Calculated properties

With r2SCAN + T-matrix and Boltzmann transport, we obtain for a substitutional molybdenum impurity at the silicon site in 4H-SiC (4H polytype, quasi-cubic silicon site, q = +1, 1 unpaired spin, without phonon-carrier scattering, defect density 1e20 cm⁻³, orientation-averaged) (remark: this method missed its lab check on dopants that give free carriers; the defect's scattering is probably a little low; leaves out scattering by the defect's spin or reorientation; rough, as its electronic state depends on the k-points) a reduction of the lattice thermal conductivity at 300 K of 63 % and an added thermal resistivity at 300 K of 3.9 m K/kW.